First-principles data

According to DFT-PBEsol, the band of the Si-O stretch of OH bonded to Si (mixed with the motion of the slab's own bonds; the higher in wavenumber of 2 such; 2 modes per cell) at the reacting site before the step O-HfCl3* + glycol → O-HfCl2(OCH2CH2OH)* + HCl (earlier: HfCl4 binds at O-H and loses Cl as HCl) on α-cristobalite SiO2(101) slab bearing 4.9 single silanols (≡Si-OH) per square nanometer of surface (1.6 nm² cell) (remark: such values missed their lab check in r2SCAN+rVV10) has a harmonic wavenumber (intensity-weighted mean) of 966 cm-1.